{"formula": "N2 on Si0.5Ge0.5(100) where every dimer has OH on its Si atom and H on its Ge atom, these alternating sides along the row", "case": "associative (non-dissociative) adsorption at 0.82 nm⁻²", "xc": "ωB97M-V//r2SCAN+rVV10", "remark": "not checked against measurements; one random arrangement of the alloy", "Ead (negative values indicate attraction to the surface) [eV]": -0.15}
{"formula": "diamond cubic silicon", "case": "complex of interstitial copper and carbon at a substitutional site, net spin moment: 1 μB for charge 0, 0 μB for charge -1, metastable defect configuration for charge 0", "xc": "HISS", "remark": "one charge is never the lowest (negative U); the pair isn't bound at some charges", "mass-weighted lattice relaxation ΔQ between the 0 and -1 charge states [amu^½ Å]": 8.37, "ΔR_max between charge states 0 and -1 [Å]": 0.92}
{"formula": "Mo(110) with 0.9 F/nm² on the terrace", "case": "etch step *MoF + *F → MoF2(g) (the Mo is an adatom, and takes F from the terrace), cell area 1.12 nm²", "xc": "rev-vdW-DF2//r2SCAN+rVV10", "remark": "not checked against measurements", "reaction energy to the adsorbed products, before desorption [eV]": 0.38, "reaction energy, final state the adsorbed product in its most stable form found [eV]": -0.32}
{"formula": "amorphous SiO2 surface at a coverage of 4.1 OH per nm²", "case": "Hf atom (bonded to 4 Cl, and to 2 O of the surface) of intact adsorbed HfCl4, adsorbed at a surface density of 0.69 × 10¹⁴ per cm²", "xc": "HSE06 ΔSCF on r2SCAN+rVV10 geometries", "remark": "not checked against measurements; one small patch, and a learned potential made the glass; the surface is metastable, as it has a lower form; less sure for a transition metal in a compound", "Hf 4f7/2 chemical shift referenced to the hafnium atom bonded to 4 Cl in the free HfCl4 molecule [eV]": -1.27}
{"formula": "a-InGaZnO4 at a low density of 5.24 g/cm³", "case": "O atom (bonded to 1 In, 1 Ga and 1 Zn at 1.80 to 2.05 Å), defect-free quenched configuration #4", "xc": "r2SCAN with semicore states", "remark": "such values missed their lab check; a learned potential made the glass", "¹⁷O quadrupole coupling C_Q (eQV_zz/h) [MHz]": -5.37}
{"formula": "amorphous indium gallium zinc oxide with an atomic ratio of In:Ga:Zn = 1:2:1", "case": "Ga atom (bonded to 5 O; to 4 O without the defect; 2.21 Å from the defect) at interstitial H (charge -1; as H on metal; nearest metals Zn at 1.6 Å, In at 2.2 Å, Ga at 2.2 Å, Ga at 3.3 Å and Zn at 3.6 Å)", "xc": "r²SCAN", "remark": "not checked against measurements; a learned potential made the glass; usually not the lowest form at this charge; includes a lasting rearrangement of the glass; without the cell's charged background, about 0.2 eV higher per unit of positive charge; with the core hole its sign may differ", "initial-state Ga 1s core-level binding energy shift relative to the Ga average in the defect-free film [eV]": 0.37, "initial-state Ga 1s core-level binding energy shift relative to the same atom in the defect-free structure [eV]": 0.30}
{"formula": "amorphous HfO2 with 6.7 OH per nm²", "case": "HfCl4 adsorbed on a full inhibitor layer of trimethoxy(propyl)silane (bound by Si(nPr)(OMe)3 + H* → SiC5H13O2* + CH4O; 2.5 per nm²), less one molecule per cell,, 1.19 nm² cell", "xc": "HSE06-D3(BJ)//r2SCAN+rVV10", "remark": "not checked against measurements; includes a rearrangement of the surface; one patch of a glass that a learned potential made", "energy of molecular adsorption, with negative values meaning bound [eV]": -1.97}
{"formula": "wurtzite AlN with La on 8.33% of the cation sites", "case": "(0001) film at 0% biaxial strain, one quasi-random Al44La4N48 cell, uniform polarization reversal through the layered hexagonal structure", "xc": "HSE06 on r2SCAN+rVV10 geometries", "calculated band-gap energy (at the transition state) [eV]": 3.70}
{"formula": "the reaction CH3CNHCH2* → CH3CNHCH* + H* on Ru(10-15)", "xc": "harmonic transition-state theory on optB88-vdW//rev-vdW-DF2", "remark": "the same calculation in rev-vdW-DF2 missed its lab check on barriers", "decadic logarithm of the forward rate coefficient in s⁻¹ at 200 °C": 8.3, "decadic logarithm of the forward rate coefficient in s⁻¹ at 300 °C": 9.2, "decadic logarithm of the forward rate coefficient in s⁻¹ at 400 °C": 9.8, "log10 kb (s⁻¹ per site, unit coverages) at 300 °C": 5.8}
{"formula": "bare Co(0001) slab", "case": "tetrakis(dimethylamido)hafnium adsorbed on a full inhibitor layer of 3-hexyne (bound by hexyne → C6H9* + ½ H2; 3.4 per nm²), less one molecule per cell,, supercell area of 1.47 nm²", "xc": "rev-vdW-DF2//r2SCAN+rVV10", "remark": "not checked against measurements", "energy of molecular adsorption, with negative values meaning bound [eV]": -0.71}
{"formula": "aluminum (Al)", "sg": "Fm-3m", "case": "Ru on Al's site at the intrinsic stacking fault on (111)", "xc": "RPBE on rescaled r2SCAN geometries (VASP)", "remark": "not checked against measurements; the reference site may not be converged", "segregation energy at the site closest to the fault plane (negative = bound) [eV]": 0.107, "E_seg at the most stable site near the fault, negative for binding [eV]": -0.087}
{"formula": "N(CH3)2 on N-precovered Rh(111) (6.0 N/nm²)", "case": "A = 1.01 nm²", "xc": "rev-vdW-DF2", "remark": "this method missed its lab check on clean surfaces; the layer has a lower arrangement that the search missed", "formation energy referenced to gas-phase CH4, NH3 and H2 [eV]": 1.61, "adsorption energy difference from the bare surface (positive if weaker) [eV]": 0.48}
{"formula": "interstitial H at the metastable form of the coincidence interface of Al3Sc(111) with N-terminated wurtzite AlN(000-1)", "case": "one solute atom per 1.16 nm², matched at 4:13 surface cells, rotated by 13.9°, AlN strained by 3.2% and 3.2%", "xc": "RPBE", "remark": "not checked against measurements; an idealized interface, with no sites tried inside the AlN; the clean interface may be only metastable", "segregation energy for the energetically preferred site, interstitial solute in bulk Al3Sc as reference (negative = stable segregation) [eV]": -1.11}
{"formula": "wurtzite aluminum nitride", "case": "titanium on the aluminum site, charge state q = 0, spin S = 1/2, defect density 1×10²⁰ cm⁻³, relaxation time approximation at 300 K", "xc": "PBEsol (partly with r2SCAN force constants) + T-matrix and Boltzmann transport", "remark": "the same calculation in r2SCAN missed its lab check; leaves out scattering by the defect's spin or reorientation; the force constants are rough; sensitive to a small gap between the defect's levels", "frequency at which the cumulative κL reaches 50% of its total [THz]": 5.2, "phonon mean free path (MFP) at which cumulative κ reaches 50% of the total [nm]": 110}
{"formula": "SiMeCl3 adsorbed on amorphous Al2O3 with 7.2 OH per nm²", "case": "associative (non-dissociative) adsorption at 0.90 nm⁻²", "xc": "r2SCAN+rVV10", "remark": "one small patch, and a learned potential made the glass; the surface is metastable, as it has a lower form; at best metastable, as a reacted form is lower in r2SCAN+rVV10; a bond of the surface opens", "surface distortion energy [eV]": 0.65, "adsorbate strain energy (distortion/interaction analysis) [eV]": 2.58, "interaction energy of the deformed adsorbate and surface [eV]": -4.07, "Ec^nl contribution to E_ads [eV]": -0.43}
{"formula": "organosilicate glass (SiCOH) with two methyl groups to three Si (modelled as Si27C18O45H54)", "case": "one CO2 molecule, at one cell's bottleneck, centred 2.02 Å from the nearest atom of the undisturbed glass, closest contact O to H 2.14 Å, at the transition state", "xc": "r2SCAN+rVV10", "remark": "the glass is a bond-switching model", "ω_harm of the guest (highest mode, fixed host) [1/cm]": 2420, "2nd highest harmonic frequency of the guest (host atoms fixed) [1/cm]": 1360, "ω_harm of the guest (3rd highest mode, fixed host) [1/cm]": 630, "4th highest harmonic eigenfrequency of the guest with the glass immobilised [1/cm]": 620, "5th highest harmonic eigenfrequency of the guest with the glass immobilised [1/cm]": 220, "6th highest harmonic eigenfrequency of the guest with the glass immobilised [1/cm]": 130}
{"formula": "ordered Hf0.5Zr0.5O2", "sg": "P21", "case": "aluminum on the zirconium site, ordered alloy, elemental reference states for all atomic chemical potentials", "xc": "HSE06", "remark": "a hybrid suits this metal reservoir poorly; not checked against measurements", "formation energy ΔEf with the Fermi level at the center of the bandgap [eV]": 3.44, "equilibrium charge state for a mid-gap Fermi level [e]": -1, "defect formation energy ΔHD,q (q = +1, EF = EV) [eV]": 3.64, "defect formation energy ΔHD,q (q = -1, EF = EV) [eV]": 6.31}
{"formula": "pristine TiN(100)", "case": "reaction Ru(PhEt)(Et-chd) → Ru(PhEt)* + Et-chd* (Ru(PhEt)(Et-chd) = (1-ethyl-1,4-cyclohexadiene)(ethylbenzene)ruthenium) at a full inhibitor layer of butylphosphonic acid (bound by BuPO3H2 → PC4H10O3* + ½ H2; 5.6 per nm²), 1.78 nm² periodic slab, gas held at 10 Pa", "xc": "transition-state theory on optB88-vdW//r2SCAN+rVV10", "remark": "not checked against measurements; a structure isn't fully relaxed; a surface atom is drawn up, over an unknown barrier; from a constrained structure, not a true saddle; its electronic state is in doubt; the final products' energy is unknown; with estimated vibrations", "log₁₀ of the net reaction rate per surface site (s⁻¹) at 150 °C, side reactions ignored": -124.0, "log₁₀ of the net reaction rate per surface site (s⁻¹) at 250 °C, side reactions ignored": -100.6, "log₁₀ of the net reaction rate per surface site (s⁻¹) at 350 °C, side reactions ignored": -84.6}
{"formula": "gas-phase dissociative electron attachment e⁻ + Ru(C6H6)(C4H6) → Ru(C6H6)⁻ + 1,3-C4H6", "case": "ligand: butadiene", "xc": "B2GP-PLYP-D3(BJ)//ωB97X-D3(BJ)", "remark": "not checked against measurements", "thermochemical threshold at 0 K [eV]": 3.43}
{"formula": "monoclinic gallium(III) oxide", "case": "carbon on the oxygen site, charge +3, spin 1/2, on the O site with 3 Ga at a mean 1.91 Å, about C1 symmetry, nucleus: Ga with 4 O at 1.79 to 1.95 Å, 2.59 Å from the atom with the most spin", "xc": "DD-PBE0 on HSE06 geometries", "remark": "this charge is never the stable one; the isotropic part lacks core polarization", "⁶⁹Ga isotropic hyperfine coupling [MHz]": 94.1, "dipolar hyperfine coupling T(⁶⁹Ga) (A∥ = A_iso + 2T) [MHz]": 5.91}
{"formula": "orthorhombic molybdenum nickel boride", "case": "structure optimized with r2SCAN, axes chosen so that c > b > a", "xc": "r2SCAN + Boltzmann transport with a constant mean free path", "remark": "this method missed its lab check; the bands' parts of the mean Hall coefficient nearly cancel, so unequal scattering could change even its sign", "low-field Hall coefficient R0 for H ∥ a at T = 295 K [×10⁻¹⁰ m³/C]": 3.88, "ordinary low-field Hall coefficient RH for B ∥ b at 295 K (negative for electrons) [×10⁻¹⁰ m³/C]": -5.10, "295 K low-field ordinary Hall coefficient (B along c, electrons negative, holes positive) [×10⁻¹⁰ m³/C]": 3.44, "orientation-averaged normal Hall coefficient at 295 K (low field, negative for n-type conduction) [×10⁻¹⁰ m³/C]": 0.743}
{"formula": "polar orthorhombic (Pca21) HfO2 with Pb on 3.12% of the cation sites and compensating vacancies on 1.56% of the O sites", "case": "stress-free, one quasi-random Hf31PbO63 cell, uniform polarization reversal with oxygen crossing the cation planes, through Pbcm", "xc": "r²SCAN", "remark": "the same calculation in r2SCAN+rVV10 missed its lab check; real films switch at far lower fields", "intrinsic coercive field from max. dE/dP along the path, forward switching [MV/cm]": 20.0, "theoretical intrinsic coercivity from the steepest slope of the polarization-reversal path, backward [MV/cm]": 18.0}
{"formula": "a free-standing (101) film of 6 cation layers cut from tetragonal (P42/nmc) HfO2", "case": "indexed on a 3.6 × 3.6 × 5.2 Å cell, 1×2 cell, bare, doped with 2 Y for Hf and 1 O vacancy per 89 Å² cell, dopants in the outermost cation layer", "xc": "PBEsol on r2SCAN+rVV10 geometries", "remark": "the same calculation in r2SCAN+rVV10 missed its lab check; the doped film is only metastable; the doped film is only metastable with the dopants in the middle", "energy of segregation from the film centre (negative if exothermic) [eV per Y]": -0.751}
{"formula": "bixbyite In2O3", "sg": "Ia-3", "case": "S on O's site, charge +1, spin 1/2, about C1 symmetry", "xc": "PBEsol on HSE06 geometries", "remark": "this charge is never the stable one", "total indium spin population [electrons]": 0.03, "total oxygen spin population [electrons]": 0.58, "total sulfur spin population [electrons]": 0.39}